Computed values

compound, space group, system, lab value, functional, result
LuNiSi2, Immm, -, -, r²SCAN, ρ 7.80 g cm⁻³; E_hull (compound itself excluded from the hull) 53 meV/atom; cohesive energy 5.34 eV atom⁻¹; density of states at the Fermi level 0.33 per eV per atom
Cs5AuSn4, "I-4, No. 82", -, -, PBE, ρ 4.34 g cm⁻³; E_hull (compound itself excluded from the hull) 26 meV/atom; cohesive energy 2.23 eV atom⁻¹
Mg2CdBi2, P-3m1, -, -, r²SCAN, ρ 6.67 g cm⁻³; cohesive energy 1.96 eV atom⁻¹; density of states at the Fermi level 0.177 per eV per atom
Tc3P, Pnma, -, -, r²SCAN, ρ 9.86 g cm⁻³; cohesive energy 5.85 eV atom⁻¹; density of states at the Fermi level 0.738 per eV per atom
Sc2Cm4O9, C2/m, -, -, r²SCAN, ρ 9.69 g cm⁻³; E_hull (compound itself excluded from the hull) 46 meV/atom; cohesive energy 6.84 eV atom⁻¹
RbUN2, "Imma, No. 74", -, -, r²SCAN, ρ 7.29 g cm⁻³; E_hull (compound itself excluded from the hull) 190 meV/atom; cohesive energy 4.93 eV atom⁻¹
vacancy-ordered double perovskite Cs2TeBr6, Fm-3m, -, -, r2SCAN+rVV10, ρ 4.52 g cm⁻³; E_hull (compound itself excluded from the hull) -115 meV/atom; cohesive energy 2.69 eV atom⁻¹
LiMnP, "Fddd, No. 70", -, "LiMnP (LiMnP type, P4/nmm): density 3.05 g/cm³ (measured density)", r2SCAN+rVV10, ρ 3.23 g cm⁻³; E_hull (compound itself excluded from the hull) 19 meV/atom; cohesive energy 3.61 eV atom⁻¹
RbV3O6, "P21/c, No. 14", -, -, r2SCAN+U, ρ 3.66 g cm⁻³; E_hull (compound itself excluded from the hull) 56 meV/atom
FeTa2MoO8, "Imm2, No. 44", -, -, r2SCAN+U, ρ 7.65 g cm⁻³; E_hull (compound itself excluded from the hull) 36 meV/atom
Ni2O(SO4), "I41/amd, No. 141", -, -, r2SCAN+U, ρ 4.36 g cm⁻³
KAl(CO3)2, "R-3, No. 148", -, -, PBE, ρ 2.60 g cm⁻³; E_hull (compound itself excluded from the hull) -42 meV/atom; cohesive energy 5.81 eV atom⁻¹
ZrTaS3, "P6322, No. 182", -, -, r²SCAN, ρ 6.25 g cm⁻³; cohesive energy 6.06 eV atom⁻¹
Ba3Sb, "I4/mmm, No. 139", -, -, r²SCAN, ρ 4.43 g cm⁻³; cohesive energy 2.96 eV atom⁻¹; density of states at the Fermi level 0.51 per eV per atom
stannite-type Cu2FeSnSe4, -, -, "density 5.59 g/cm³ (tetragonal, calculated from X-ray cell)", r²SCAN, ρ 5.57 g cm⁻³; E_hull (compound itself excluded from the hull) 15 meV/atom; cohesive energy 3.59 eV atom⁻¹
Ni5CuGa2Al2, "R-3m, No. 166", -, -, r²SCAN, ρ 7.87 g cm⁻³; E_hull (compound itself excluded from the hull) 24 meV/atom; cohesive energy 4.43 eV atom⁻¹; density of states at the Fermi level 0.48 per eV per atom
LiWN2, "R3m, No. 160", -, -, r²SCAN, ρ 9.33 g cm⁻³; E_hull (compound itself excluded from the hull) 127 meV/atom; cohesive energy 5.45 eV atom⁻¹; density of states at the Fermi level 0.48 per eV per atom
Rb2ZnCo2Se4, "P42/nnm, No. 134", -, -, r²SCAN, ρ 4.77 g cm⁻³; E_hull (compound itself excluded from the hull) 33 meV/atom; cohesive energy 3.32 eV atom⁻¹
YPtSi, "Pnma, No. 62", -, -, r2SCAN+rVV10, ρ 9.36 g cm⁻³; E_hull (compound itself excluded from the hull) 8 meV/atom; cohesive energy 6.38 eV atom⁻¹; density of states at the Fermi level 0.40 per eV per atom
CaBiO3, P3, -, -, r²SCAN, ρ 6.86 g cm⁻³; cohesive energy 4.52 eV atom⁻¹; density of states at the Fermi level 0.172 per eV per atom
CsCl-type LaHg, "Pm-3m, No. 221", spin polarization neglected, -, r²SCAN, ρ 9.52 g cm⁻³; cohesive energy 2.77 eV atom⁻¹; density of states at the Fermi level 1.59 per eV per atom
MnSbF7, Cmcm, -, -, r2SCAN+U, ρ 4.16 g cm⁻³
hcp Re, P63/mmc, -, "density 21.04 g/cm³ (hexagonal close-packed), cohesive energy 8.03 eV per atom (hexagonal)", r²SCAN, ρ 21.04 g cm⁻³; E_hull (compound itself excluded from the hull) 0 meV/atom; cohesive energy 7.54 eV atom⁻¹; density of states at the Fermi level 0.71 per eV per atom
Hg2CdF6, P-62m, -, -, r2SCAN+rVV10, ρ 9.47 g cm⁻³; E_hull (compound itself excluded from the hull) -4 meV/atom; cohesive energy 2.85 eV atom⁻¹